{"formula": "hydroxylated wurtzite ZnO(0001) (5.6 bridging OH/nm²)", "case": "surface Zn atom (bonded to 3 O, and to O of the adsorbate; 1.5 Å below the adsorbate-free surface's top heavy atom) beside the adsorbed product of the step O-ZnMe* + H2O → O-Zn(OH)* + CH4 (earlier: ZnMe2 binds at O-H and loses Me as CH4), coverage 0.92 per nm²", "xc": "r²SCAN ΔSCF on r²SCAN+rVV10 geometries", "remark": "its lab check passed, but had no case like this; the slab has an unscreened polarization field; the product may have lower forms", "final-state (screening) part of the Zn 2p3/2 shift (relative to the substrate's own line) [eV]": 0.08}